DFT results

Q: What does DFT (r2SCAN) give for a neutral Sc vacancy (site 1 of 3) in Sc$_5$As$_4$Se [Immm] (calculated in a cell of 30 atoms)?
A: The average nearest-neighbor outward relaxation at the defect site is 0.015 Å and the maximum host-atom displacement Δr$_{max}$ is 0.062 Å.

Q: What does DFT (r2SCAN) give for a neutral Pt vacancy (next to 4 Co, 2 Ni and 6 Pt) in CoPt$_2$Ni [Pmm2] (calculated in a cell of 32 atoms)?
A: The average nearest-neighbor outward relaxation at the defect site is -0.056 Å and the maximum host-atom displacement Δr$_{max}$ is 0.130 Å.

Q: What does DFT (r2SCAN) give for a neutral Sb vacancy (site 3 of 3) in In$_5$AlSb$_6$ [P-4m2] (calculated in a cell of 24 atoms)?
A: The average nearest-neighbor outward relaxation at the defect site is -0.279 Å and the maximum host-atom displacement Δr$_{max}$ is 0.652 Å.

Q: What does DFT (r2SCAN) give for a neutral Hf vacancy in YHfGe [P4/nmm] (24-atom cell)?
A: The average nearest-neighbor outward relaxation at the defect site is -0.091 Å and the maximum host-atom displacement Δr$_{max}$ is 0.250 Å.